Calculated properties

## cubic AgCdSb (space group F4̄3m)
Meep, on r2SCAN+rVV10 results
dense-line contrast of the mask: 93.5 %
mask ΔBF between two pitches: 15.8 nm

## trigonal Hg₂Tl₇ (space group P3̄m1)
Meep, on r2SCAN results
dense-line contrast of the mask: 94.6 %
mask ΔBF between two pitches: 19.0 nm

## La2UTc2 (space group P4/mbm)
Meep, on r2SCAN+rVV10 results
dense-line contrast of the mask: 91.9 %
mask ΔBF between two pitches: 13.2 nm

## tetragonal ordered Ta₂.₅Nb₂.₅Mo (space group P4/mmm)
Meep, on r2SCAN results
dense-line contrast of the mask: 90.9 %
mask ΔBF between two pitches: 13.0 nm

## beta-lithium aluminide
Meep, on r2SCAN results
dense-line contrast of the mask: 94.9 %
mask ΔBF between two pitches: 20.2 nm

## MnRuAs (space group P-62m)
Meep, on r2SCAN results
dense-line contrast of the mask: 96.7 %
mask ΔBF between two pitches: 5.7 nm

## Co2MnGe (space group Fm-3m)
Meep, on r2SCAN results
dense-line contrast of the mask: 97.2 %
mask ΔBF between two pitches: 5.8 nm

## orthorhombic Mo₅Nb₆Pt (space group Immm)
Meep, on r2SCAN results
dense-line contrast of the mask: 90.4 %
mask ΔBF between two pitches: 13.2 nm

## Mg2B (space group P-3m1)
Meep, on r2SCAN results
dense-line contrast of the mask: 98.0 %
mask ΔBF between two pitches: 6.8 nm

## rhombohedral Ba₂Hg₃Tl₃ (space group R3m)
Meep, on r2SCAN results
dense-line contrast of the mask: 96.2 %
mask ΔBF between two pitches: 17.8 nm

## TbAgSn (space group P63mc)
Meep, on r2SCAN results
dense-line contrast of the mask: 93.3 %
mask ΔBF between two pitches: 12.9 nm

## cubic BSc₃Sn (space group Pm3̄m)
Meep, on r2SCAN+rVV10 results
dense-line contrast of the mask: 93.3 %
mask ΔBF between two pitches: 13.1 nm

## tetragonal CdNdSn (space group I4/mmm)
Meep, on r2SCAN results
dense-line contrast of the mask: 92.4 %
mask ΔBF between two pitches: 14.5 nm

## cubic Au₇Pt (space group Fm3̄m)
Meep, on r2SCAN results
dense-line contrast of the mask: 99.0 %
mask ΔBF between two pitches: 6.0 nm

## Ir2InGa2 (space group P4/nmm)
Meep, on r2SCAN results
dense-line contrast of the mask: 94.0 %
mask ΔBF between two pitches: 7.4 nm

## tetragonal Ir₅Ta (space group P4/mmm)
Meep, on r2SCAN+rVV10 results
dense-line contrast of the mask: 91.4 %
mask ΔBF between two pitches: 12.1 nm

## tetragonal Pr₅Sn₃ (space group I4/mcm)
Meep, on r2SCAN results
dense-line contrast of the mask: 92.8 %
mask ΔBF between two pitches: 13.9 nm

## monoclinic IrLa₄O₇ (space group C2/m)
Meep, on r2SCAN results
dense-line contrast of the mask: 99.8 %
mask ΔBF between two pitches: 14.9 nm

## CsCl-type ruthenium aluminide
Meep, on r2SCAN results
dense-line contrast of the mask: 99.8 %
mask ΔBF between two pitches: 15.8 nm

## tetragonal LiSb₂Tb (space group P4/nmm)
Meep, on r2SCAN results
dense-line contrast of the mask: 92.4 %
mask ΔBF between two pitches: 10.9 nm

## Ca3AgO4 (space group Pm-3m)
Meep, on r2SCAN results
dense-line contrast of the mask: 100 %
mask ΔBF between two pitches: 15.4 nm

## orthorhombic LiNb₂Ta (space group Cmmm)
Meep, on r2SCAN results
dense-line contrast of the mask: 91.4 %
mask ΔBF between two pitches: 11.4 nm

## monoclinic strontium triarsenide (space group C2/m)
Meep, on r2SCAN results
dense-line contrast of the mask: 93.6 %
mask ΔBF between two pitches: 9.0 nm

## RuSn2 (space group I4/mcm)
Meep, on r2SCAN results
dense-line contrast of the mask: 91.6 %
mask ΔBF between two pitches: 11.1 nm

## Nd5Pb2Sn2 (space group Cmce)
Meep, on r2SCAN results
dense-line contrast of the mask: 92.5 %

## orthorhombic Al₂BaZn₃ (space group Cmcm)
Meep, on r2SCAN results
dense-line contrast of the mask: 94.3 %
mask ΔBF between two pitches: 19.0 nm

## monoclinic C₃Ho₂Mo₂ (space group C2/m)
Meep, on r2SCAN results
dense-line contrast of the mask: 95.2 %
mask ΔBF between two pitches: 7.2 nm

## tetragonal Bi₅Ca₈Pb (space group I4̄)
Meep, on r2SCAN+rVV10 with the gap of HSE06 results
dense-line contrast of the mask: 93.4 %
mask ΔBF between two pitches: 13.3 nm

## tetragonal AlFe₄Ni₁₅ (space group P4/mmm)
Meep, on r2SCAN results
dense-line contrast of the mask: 95.3 %
mask ΔBF between two pitches: 7.6 nm

## NiAuIn4 (space group P4/mmm)
Meep, on r2SCAN results
dense-line contrast of the mask: 93.6 %
mask ΔBF between two pitches: 16.4 nm

## cubic AlIrLa₄ (space group F4̄3m)
Meep, on r2SCAN results
dense-line contrast of the mask: 93.1 %
mask ΔBF between two pitches: 15.6 nm

## hexagonal CoSb₃Zr₅ (space group P6₃/mcm)
Meep, on r2SCAN results
dense-line contrast of the mask: 92.9 %
mask ΔBF between two pitches: 7.5 nm